First-principles data

Calculations on the gas-phase reaction CuCl(SMe2) → CuCl + Me2S with PBE0-D3(BJ) yield an initial-state Cu-S bond length for the ligand that is lost of 2.140 Å, a cumulative Wiberg-Mayer bond order of the leaving ligand to the remaining fragment of 0.40, a compliance-based force constant of the bond that breaks of 146 N/m, a q_Bader(leaving ligand) in the reactant of 0.18 e and an electronic dissociation energy to frozen fragments of 180 kJ/mol.